Simulation summary

Calculations on SbSe₄V (P6̄m2, No. 187) with PBE+D3(BJ) yield an average DOS within approximately ±0.2 eV of the Fermi level of 0.422 states/eV per atom, a spin polarization ratio near the Fermi energy of -22.41 % and a largest atomic spin magnetic moment of 0.972 μB.